Simulation summary

| Crystal | Case | Functional | Remark | Result |
|---|---|---|---|---|
| (0001) face of beta-Si3N4 carrying 6.0 NH2 sites and 6.0 NH sites per nm² | band of the Si-N stretch of NH bonded to Hf and Si (2 modes per cell) at the reacting site after the step N-H* + Hf(NEtMe)4 → N-Hf(NEtMe)3* + HNEtMe, computational cell 1.5 nm² in area | r2SCAN+rVV10 | such values missed their lab check in r2SCAN+rVV10; the product may have lower forms | intensity-weighted band centre (harmonic) 884 cm^-1 |
| SiO2 (amorphous, surface OH: 4.1 nm⁻²) | band of the torsion of CH3 bonded to N (mixed with the rock of CH3 bonded to N; one mode per cell) at the reacting site before the step O-H* + O-Hf(C5H5)(NMe2)2* → (O)2Hf(C5H5)(NMe2)* + HNMe2 (earlier: HfCp(NMe2)3 binds at O-H and loses NMe2 as HNMe2), computational cell 1.5 nm² in area | rev-vdW-DF2 | such values missed their lab check in r2SCAN+rVV10; one small patch, and a learned potential made the glass | ω_harm 327 cm^-1 |
| Si-I | substitutional Pt paired with a H interstitial, charge 0, Cs symmetry, local vibrational mode: the 2nd highest of 3, a bend or wag of H across its bond to Pt | RPBE at r2SCAN's lattice | - | harmonic vibrational frequency (64-site supercell, single k-point) 562 cm^-1 |
| HfO2 (amorphous, surface OH: 6.7 nm⁻²) | band of the bend of OH bonded to two Hf (the 2nd highest in wavenumber of 5 such; 2 modes per cell), computational cell 1.2 nm² in area | DFT-PBEsol | such values missed their lab check in r2SCAN+rVV10; one small patch, and a learned potential made the glass | intensity-weighted band centre (harmonic) 950 cm^-1 |